Computed values

1. diamond cubic silicon, v$_{\mathrm{Si}}$–v$_{\mathrm{Si}}$ complex, charge -1, spin 1/2, about Cs symmetry, nucleus: Si with 3 Si at 2.37 to 2.44 Å, 4.36 Å from the atom with the most spin, mean of 2 alike: r²SCAN on HSE06 geometries (remark: the ground state is unsure; may not be the lowest state of this charge; may be spin-contaminated; not the lowest state that a search found; the isotropic part lacks core polarization) ²⁹Si a$_{iso}$ -136 MHz, ²⁹Si anisotropic hyperfine parameter b (with A∥ = a + 2b) -6.07 MHz
2. bare (111) face of copper, tetraisopropoxohafnium adsorbed on a full inhibitor layer of aniline (bound by aniline → C6H6N* + ½ H2; 5.4 per nm²), 1.48 nm² cell, gas at 10 Pa: transition-state theory on r²SCAN+rVV10 (remark: not checked against measurements; with estimated vibrations) log10(θ) at adsorption-desorption equilibrium for the intact molecule, 250 °C, reactions ignored -9.1
3. thermal ALD of Al3Ta on Al-terminated Al3Ta(110) from Ta((CH3)3CN)(N(CH3)2)3, then Al(CH3)2Cl, then H2, doses: 10 Pa for 2 s then 100 Pa for 10 s then 100 Pa for 10 s, with 5 s purges: a mean-field microkinetic model on r²SCAN+rVV10//rev-vdW-DF2 (worse than guessing on published processes) (remark: this model missed its lab check; growth from the precursor alone may be false; the model has no sink for the precursor's carbon, so any that stays limits growth; no growth of Al3Ta, with solid TaC favoured; that may be false, as this functional puts deposition too far uphill) net growth per cycle (GPC) of Al at 100 °C 0.00 atoms/nm², net growth per cycle (GPC) of Ta at 100 °C 0.00 atoms/nm²
4. CCHCHCC adsorbed on the Al/Rh-terminated RhAl(110) surface: r²SCAN+rVV10//rev-vdW-DF2 (remark: the same calculation in rev-vdW-DF2 missed its lab check) E$_f$ (vs. CH$_4$(g), H$_2$(g)) 8.28 eV
5. a-InGaZnO (In:Ga:Zn = 2:1:2), O atom (bonded to 1 Ga and 3 Zn at 1.94 to 2.07 Å), defect-free, quenched sample 3: HSE06 on r²SCAN geometries (remark: such values missed their lab check; a learned potential made the glass) C_Q(¹⁷O) -1.75 MHz
6. Ir(111), with a quarter layer of O in fcc hollows (2×2), surface Ir atom (bonded to 9 Ir, and to O of the adsorbate; 1.2 Å below the adsorbate-free surface's top heavy atom; one of 2 alike) beside reacted Si(OEt)4 (split into C6H15O3Si (on Ir and O) and C2H5O (on Ir)), coverage 0.98 per nm²: RPBE ΔSCF on r²SCAN+rVV10 geometries (remark: its lab check passed, but had no case like this; other products may be lower) BE(Ir 4f7/2) relative to the Fermi edge with single-line experimental calibration 60.68 eV, Ir 4f7/2 chemical shift referenced to the substrate's own Ir 4f7/2 line -0.13 eV
7. aqueous InF$_2$(H$_2$O)-OIn(OH)$_2$(H$_2$O) + HF + H$_3$O⁺ reaction (In–O cleavage, In$_2$O$_3$ cluster model), 3 further explicit waters, etchant at 1 mol/L, its parts already together, an alternative to the lowest path found, a path on which the metal first binds the new group: ωB97M-V/C-PCM//B3LYP-D4 (remark: this method missed its lab check; the metal has fewer neighbors than in many solids, so may react far more easily than its film; the metal may hold too few waters; ωB97M-V's barriers on metals are below measured ones; forms with a further bridge, which can be much lower, were left out) ΔG‡(25 °C, largest rise from reactants or any earlier minimum) 99.1 kJ mol⁻¹
8. pristine monoclinic HfO$_2$($\bar{1}$11) slab after adding 6.9 HF per nm² as adsorbate, removal of one surface atom as HfF4(g), 1.31 nm² cell: RPBE//r²SCAN+rVV10 (remark: not checked against measurements; a rebuilt layer, which a real surface needn't reach; an upper bound) energy of removal at the most favourable site found, using surface ligands where any are needed 3.42 eV
9. an N vacancy near the interface of Si3N4 on Si(001), 0.2 Å into the amorphous Si3N4 from interface 2, at a site bonded to 3 Si: HSE06 (remark: one site in one model) net magnetic moment (spin only) in charge state +3 0.00 Bohr magnetons, closest Si–Si distance across the vacancy at charge +3 3.88 Å
10. MoO$_2$(NH$_2$)Br on Mo/N-terminated β-Mo$_2$N(001): rev-vdW-DF2 nearest-neighbor distance from adsorbate Mo to surface Mo 2.70 Å, smallest bond length between Br of the adsorbate and Mo of the surface 2.63 Å, smallest bond length between N of the adsorbate and Mo of the surface 2.16 Å, smallest bond length between O of the adsorbate and Mo of the surface 1.99 Å, Mo–Br bond length in the adsorbate 2.69 Å, Mo–N bond length in the adsorbate 2.17 Å
11. B at the Σ5 (001) twist grain boundary in bcc Mo, 1.01 solute atoms per nm²: r2SCAN (remark: this method missed its lab check) energy change on moving the solute from its most stable bulk Mo site to the most stable segregation site (negative if bound) -3.45 eV
12. pristine TiN(100) compared to amorphous Si$_3$N$_4$ bearing NH$_2$ (4.3 nm⁻²) and NH (4.3 nm⁻²), initial uptake of ZrCl4 with no inhibitor, precursor at 10 Pa: transition-state theory on r²SCAN+rVV10 (no better than guessing on published processes) (remark: this method missed its lab check on sticking probabilities; first steps on ideal surfaces, not a film's selectivity; one patch of a glass that a learned potential made; the slab has a lower form; this approach missed its lab check on selectivity; uptake on Si3N4 may be too high; uptake on TiN(100) may be too high) log10(rate on TiN(100) / rate on Si$_3$N$_4$) at 150 °C 0.0, log10(rate on TiN(100) / rate on Si$_3$N$_4$) at 250 °C 0.0, log10(rate on TiN(100) / rate on Si$_3$N$_4$) at 350 °C 0.0